Formula  Symmetry  System  experiment  Theory  Remark  Result
double perovskite IrO6Sr2Zn  P21/c  -  -  Meep, on r2SCAN with the gap of HSE06  -  extinction ratio of the wire-grid polariser at a wavelength of 248 nm 5.4 dB; WGP transmittance at 248 nm 72 %
V5P3  P63/mcm  (10-12) surface  -  r2SCAN  -  surface formation energy 1.59 J m⁻²
Ba3ThSe7  Imm2  -  -  r2SCAN+rVV10  -  crystallographic density D_x 5.73 g/cm³; decomposition energy (negative if stable) -8 meV per atom; atomisation energy per atom 4.82 eV atom⁻¹
triclinic Bi4O7  P-1  -  -  r2SCAN+rVV10  -  elastic shear modulus 43 GPa; tensile modulus 111 GPa
monoclinic La2LiO6Ta  P21/c  -  -  HSE06  -  κ_L along the highest-κ_L direction (BTE, HSE06, 300 K) 1.98 W m⁻¹ K⁻¹
pyrite-type tin dioxide  Pa-3  -  -  HSE06  or more  min[E_CB2(k) − E_CB1(k)] for k near the CBM (HSE06) 3 eV; minimum vertical separation between the two lowest conduction bands near the CBM (HSE06, up to 5 eV) 5.00 eV
monoclinic palladium selenate  C2/c  -  -  a photodiode's simulation (drift-diffusion, with HSE06's gap and AMSET on r2SCAN's bands)  -  QE (λ = 193 nm) 100 %
kravtsovite (Ag2PdS)  -  (0 1 0) surface  -  r2SCAN+rVV10  -  surface formation energy 0.99 J m⁻²
orthorhombic lanthanum cuprate  -  -  density 7.03 g/cm³ (single crystal, annealed in N2)  r2SCAN+U  -  crystallographic density D_x 7.03 g/cm³; decomposition energy (negative if stable) 22 meV per atom
B20 osmium monosilicide  -  -  -  r2SCAN  -  bulk modulus K 224 GPa
GdCu6O8I  Fm-3m  -  -  Boltzmann equation in r2SCAN+U  without scattering by electrons or spins; metallic, and in good metals electrons carry most of the heat; the lattice part leaves out scattering by electrons, so may be too high  lattice thermal conductivity anisotropy κ_max/κ_min at room temperature (r2SCAN+U, BTE) 1.00; lowest directional κ_L at room temperature (r2SCAN+U, phonon BTE) 11.24 W m⁻¹ K⁻¹; isotropically averaged lattice contribution to the thermal conductivity at room temperature (DFT+U, r2SCAN functional) 11.24 W m⁻¹ K⁻¹
orthorhombic Co2MgO8Tc2  Imm2  -  -  r2SCAN+U  without scattering by spins  lattice thermal conductivity along the a axis at room temperature from the Boltzmann transport equation with r2SCAN+U 27.51 W m⁻¹ K⁻¹; r2SCAN+U phonon thermal conductivity in the b direction at room temperature from the Boltzmann transport equation 26.53 W m⁻¹ K⁻¹; c-axis lattice thermal conductivity at room temperature from the Boltzmann transport equation with r2SCAN+U 27.02 W m⁻¹ K⁻¹; lattice thermal conductivity along the most conductive direction at room temperature (BTE, r2SCAN+U) 27.51 W m⁻¹ K⁻¹; κ_l,avg (300 K, isotopically pure, BTE, r²SCAN+U) 27.11 W m⁻¹ K⁻¹
Lu2ZnSe4  Fd-3m  -  -  r2SCAN  -  volume per atom 25.6 Å3/atom
tetragonal strontium peroxide  I4/mmm  -  -  Boltzmann equation in r2SCAN  -  mean phonon Γ/ω (r2SCAN, 300 K) 56.9 %
ZrTi3N4  Pm-3m  -  -  r2SCAN  -  net magnetic moment μ 0.00 Bohr magnetons per atom
tetragonal Mg5S4Se  I4/mmm  -  -  strained cells' levels (r2SCAN, without spin-orbit coupling)  -  hole deformation potential 3.0 eV